LAK + Landauer transport predicts that the hcp Ru (11-21)[1-100] symmetrical tilt grain boundary containing Sn (occupying Ru lattice sites, 1.19 solutes per nm²) (remark: the same calculation in r2SCAN missed its lab check on pure metals' clean boundaries; may not be converged) has a change in specific resistance relative to the clean grain boundary of 0.118 fΩ m², a RA product of 0.516 fΩ m², a mean electron reflectance of 44.7 % and a ballistic Landauer conductance per unit area of 0.8668 ×10¹⁵ S/m².
DD-r2SCAN predicts that Vac_Si-F_i in silicon (global-minimum configuration found for each charge state) has a V_rel (q = 0) of -4.4 Å3, a lowest (most negative or least positive) strain derivative of the formation energy among defect orientations, (001) biaxial tension, q = 0 of -26 meV/%, a largest (most positive or least negative) strain derivative of the formation energy among defect orientations, (001) biaxial tension, q = 0 of 154 meV/%, a dE_f/dε for uniaxial stress ∥ [110] (ε > 0 in tension, q = 0, min. over orientations) of -36 meV/% and a strain sensitivity of the defect formation energy under [110] uniaxial tensile stress, signed maximum over orientations (q = 0) of 176 meV/%.
harmonic transition-state theory on rev-vdW-DF2 predicts that the elementary step *CH3CH → *CH3C + *H on tetragonal-phase MoSi2(110) with mixed Mo/Si termination (remark: this method missed its lab check on barriers) has a log10 of the forward rate coefficient in s⁻¹ at 200 °C of 12.4, a log10 of the forward rate coefficient in s⁻¹ at 300 °C of 12.6, a log10 of the forward rate coefficient in s⁻¹ at 400 °C of 12.7 and a log10 of the site-normalized backward rate constant in s⁻¹ at unit coverages, 300 °C of 6.6.
LAK on r2SCAN geometries gives an O atom (bonded to 1 Ga and 2 Zn; 2.51 Å from the defect) at an O vacancy (charge +2; the missing O was bonded to 1 In, 1 Ga and 1 Zn; nearest metals In at 1.9 Å, Zn at 2.0 Å, Ga at 2.5 Å, Ga at 3.1 Å and Ga at 3.3 Å) in amorphous InGaZnO4 (cooled at 270 K/ps) (remark: such values missed their lab check; a learned potential made the glass) a ¹⁷O NMR quadrupolar coupling parameter C_Q of 4.33 MHz.
DFT (PBEsol) predicts that polar orthorhombic (Pca21) ZrO2 with Al on 6.25% of the cation sites and compensating vacancies on 1.56% of the O sites, with the dopants filling adjacent cation planes in turn, normal to the polar phase's b axis (stress-free, Zr30Al2O63 cell, single domain, axis 1 the long one and 3 along the polarization as counted from fluorite) (remark: not checked against measurements) has a piezoelectric constant e33 of -1.76 C m⁻², a piezoelectric constant e31 of -1.72 C m⁻², a piezoelectric constant e32 of -1.81 C m⁻², a piezoelectric constant e15 of -0.22 C m⁻² and a piezoelectric constant e24 of 0.90 C m⁻².
HSE06 on r2SCAN+rVV10 geometries gives zinc blende GaN with Mg on 25% of the cation sites and Hf on 25% of the cation sites (stress-free, one quasi-random Ga24Mg12Hf12N48 cell) (remark: not checked against measurements) a ΔE_VBM with respect to the wurtzite phase (aligned at anion sites) of -0.13 eV and a lowest unoccupied level relative to that of the wurtzite phase, aligned at the anions of -0.34 eV.
ωB97M-V/SMD//B3LYP-D4 predicts that the aqueous cleavage of the Si-O bond of Si(OH)2F-OSiH3 (a cluster model of SiO2) by HF (no further explicit waters, etchant at 1 mol/L, associative path) (remark: this method missed its lab check) has a gas-phase ΔEel part of the activation Gibbs energy at 25 °C of 54.1 kJ/mol, a continuum solvation contribution to the Gibbs energy of activation at 25 °C of 3.2 kJ/mol, a ZPE part of the Gibbs barrier (25 °C) of 3.7 kJ/mol, a thermal enthalpy term in the activation free energy at 25 °C of -4.7 kJ/mol and a −TΔS‡ at 25 °C of 38.1 kJ/mol.
ωB97M-V//ωB97X-D3(BJ) gives the gas-phase dissociation Nb(NtBu)H3⁺ (rearranged) → NbH3 + NtBu⁺ (rearranged) (remark: not checked against measurements; unsure, as CCSD(T) disagrees; the double hybrid and the other functionals disagree; a structure keeps a stray imaginary mode) an energy change on dissociation at 0 K of 4.31 eV.
hybrid DFT (HSE06) predicts that Ru_Ge in alpha-germanium monoselenide (chemical potentials referenced to the elemental phases) (remark: a hybrid suits this metal reservoir poorly; not checked against measurements) has a midgap formation energy of 0.45 eV, a stable charge state q at midgap EF of 0.00 e, an E_f(q = 0, EF = E_VBM) of 0.45 eV, an E_f(q = -1, EF = E_VBM) of 1.45 eV and an E_f(q = -2, EF = E_VBM) of 2.56 eV.
r2SCAN+rVV10 predicts that C2H2(ads) on clean W(110) (molecular adsorbate, areal density 0.88 nm⁻²) has a min. d(C–W), adsorbate C to surface W of 2.15 angstrom, a largest adsorption-induced change in C-C bond length of 0.236 angstrom and a largest Δr(C–H) upon adsorption of 0.032 angstrom.
hybrid DFT (HSE06) predicts that D024 HfPt3 in P63/mmc (r2SCAN structure) has a ballistic conductance per unit area across the (0001) plane of 0.131 ×10¹⁵ S/m², a ballistic conductance per unit area across the (10-10) plane of 0.0848 ×10¹⁵ S/m², a ballistic conductance per unit area across the (11-20) plane of 0.0857 ×10¹⁵ S/m² and a ballistic conductance per unit area across the (10-11) plane of 0.0977 ×10¹⁵ S/m².
r2SCAN+rVV10 gives the reaction N-MoF5* + N2H4 → N-MoF4(NHNH2)* + HF (co-reactant's ligand exchange; following N-H* + MoF6 → N-MoF5* + HF; the grafted Mo is bonded to one N of the surface; one surface proton has also moved) on β-Si3N4(0001) with 6.0 NH2 and 6.0 NH per nm² (1.50 nm² cell) (remark: the saddle covers only a later part of the step) a Bader charge of the reacting Mo atom at the transition state of 2.78 e, a Bader charge of the reacting F atom at the transition state of -0.79 e, a Bader charge of the reacting N atom at the transition state of -0.78 e and a Bader charge of the reacting H atom at the transition state of 0.60 e.